crystal & symmetry & case & method & result \\
\hline
cubic MgCoNiSn & F$\bar{4}$3m & 119Sn Mössbauer spectroscopy & r2SCAN & isomer shift against CaSnO3 or SnO2 (Sn) 1.28 mm/s; quadrupole splitting (Sn) 0.00 mm/s \\
tetragonal SnS (tin monosulfide) & I4/m & 119Sn Mössbauer spectroscopy & r2SCAN+rVV10 & isomer shift against CaSnO3 or SnO2 (Sn) 3.12 mm/s; quadrupole splitting (Sn) 1.41 mm/s; field gradient Vzz (Sn) -15.8 ×10²¹ V/m²; field gradient's asymmetry (Sn) 0.68 \\
BaPt2InSn & P21/m & 119Sn Mössbauer spectrum & r2SCAN & isomer shift against CaSnO3 or SnO2 (Sn) 1.76 mm/s; quadrupole splitting (Sn) -0.51 mm/s; field gradient Vzz (Sn) 5.59 ×10²¹ V/m²; field gradient's asymmetry (Sn) 0.82 \\
tetragonal Sr$_2$PdIn$_2$Sn$_4$ & I4/mmm & 119Sn Mössbauer spectroscopy & r2SCAN & isomer shift against CaSnO3 or SnO2 (Sn) 2.38 mm/s; quadrupole splitting (Sn) 0.43 mm/s; field gradient Vzz (Sn) -5.21 ×10²¹ V/m²; field gradient's asymmetry (Sn) 0.06 \\